DFT results

the CaIr₂Be₂ (112) surface (I4/mmm) was studied in r²SCAN, where its surface energy equals 1.24 J/m2. Zn₂BPN₄ (Pc) was studied in r²SCAN, where its shear modulus equals 153 GPa and its Young's modulus equals 379 GPa.